DFT results

reaction cyclo[CCHCHCHCH]* → cyclo[CCCHCHCH]* + H* on Mo/Si-terminated tetragonal MoSi2(110) / harmonic transition-state theory on r2SCAN+rVV10//rev-vdW-DF2 (remark: the same calculation in rev-vdW-DF2 missed its lab check on barriers) / lg(k_fwd/s⁻¹) at 200 °C: 9.9 / lg(k_fwd/s⁻¹) at 300 °C: 10.6 / lg(k_fwd/s⁻¹) at 400 °C: 11.2 / log10 kb (s⁻¹ per site, unit coverages) at 300 °C: 3.6
reaction HCl* → Cl* + H* on Al-terminated θ-CuAl2(001) precovered with 5.5 Cl per nm², supercell area of 1.46 nm² / harmonic transition-state theory on rev-vdW-DF2 (remark: this method missed its lab check on clean surfaces' barriers; an adsorbed state may be short-lived) / lg(k_fwd/s⁻¹) at 200 °C: 8.7 / lg(k_fwd/s⁻¹) at 300 °C: 9.3 / lg(k_fwd/s⁻¹) at 400 °C: 9.6
Al(CH3)Cl(a) → AlCl(a) + CH3(a) on the tungsten (110) surface / harmonic transition-state theory on RPBE//rev-vdW-DF2 (remark: a bond is so stretched that an adsorbate may be little more than its pieces; the barrier may be far too high, as the path may not begin at the reactant's lowest pose) / lg(k_fwd/s⁻¹) at 200 °C: 7.4 / lg(k_fwd/s⁻¹) at 300 °C: 8.2 / lg(k_fwd/s⁻¹) at 400 °C: 8.8
the reaction HI* → H* + I* on Mo(111) / harmonic transition-state theory on rev-vdW-DF2 (remark: this method missed its lab check on barriers) / lg(k_fwd/s⁻¹) at 200 °C: 12.1 / lg(k_fwd/s⁻¹) at 300 °C: 12.3 / lg(k_fwd/s⁻¹) at 400 °C: 12.4 / log10 kb (s⁻¹ per site, unit coverages) at 300 °C: -8.6 / log10 of the reactive sticking coefficient at 300 °C: 0.0
elementary step SiH2OC(CF3)(CHC(CF3)(O))* → SiH2* + hfac* over Ru(0001), hfac: hexafluoroacetylacetonate / harmonic transition-state theory on r2SCAN+rVV10//rev-vdW-DF2 (remark: the same calculation in rev-vdW-DF2 missed its lab check on barriers) / lg(k_fwd/s⁻¹) at 200 °C: 8.6 / lg(k_fwd/s⁻¹) at 300 °C: 9.4 / lg(k_fwd/s⁻¹) at 400 °C: 10.0 / log10 kb (s⁻¹ per site, unit coverages) at 300 °C: 8.1
the reaction Mo((CH3)3CNH)(NH2)* → Mo((CH3)3CN)(NH2)* + H* on Mo/N-terminated β-Mo2N(001) / harmonic transition-state theory on rev-vdW-DF2 (remark: this method missed its lab check on barriers; the program warned about an electronic state; the barrier may be too low, as DFT didn't follow the whole path) / lg(k_fwd/s⁻¹) at 200 °C: 5.7 / lg(k_fwd/s⁻¹) at 300 °C: 7.0 / lg(k_fwd/s⁻¹) at 400 °C: 8.0 / log10 kb (s⁻¹ per site, unit coverages) at 300 °C: 0.3
surface dissociation step SiHCl* + * → SiH* + Cl* on Ni/Si-terminated NiSi(111) / harmonic transition-state theory on rev-vdW-DF2 (remark: this method missed its lab check on barriers) / lg(k_fwd/s⁻¹) at 200 °C: 9.5 / lg(k_fwd/s⁻¹) at 300 °C: 10.0 / lg(k_fwd/s⁻¹) at 400 °C: 10.3 / log10 kb (s⁻¹ per site, unit coverages) at 300 °C: 2.0
breakdown of CNH2 already adsorbed on Si-terminated CoSi2(111) into NH2* and adsorbed C / harmonic transition-state theory on r2SCAN+rVV10//rev-vdW-DF2 (remark: the same calculation in rev-vdW-DF2 missed its lab check on barriers) / lg(k_fwd/s⁻¹) at 200 °C: -4.3 / lg(k_fwd/s⁻¹) at 300 °C: -1.3 / lg(k_fwd/s⁻¹) at 400 °C: 0.8